DFT results

Compound  System  Functional  Remark  Vertical ionization energy [eV]  Adiabatic ionization energy [eV]  Vertical electron affinity [eV]  Adiabatic electron affinity [eV]  Anion vertical detachment energy [eV]
gaseous Ru(CO)3(NMe3)  name: tricarbonyl(trimethylamine)ruthenium  r2SCAN-D4//ωB97X-D3(BJ)  not checked against measurements  7.54  6.83  0.50  0.87  1.45